r²SCAN predicts that HoPt3 (Pm-3m, No. 221) has a bulk modulus of 194 GPa.
r²SCAN+U predicts that Co2Mn3O8 (Pmn21, No. 31) has a bulk modulus of 165 GPa.
r²SCAN gives langasite-type lanthanum gallium germanate a bulk modulus of 147 GPa.
r²SCAN+rVV10 predicts that dinickel nitride (Ni2N) (P4/mmm, No. 123) has a bulk modulus of 256 GPa.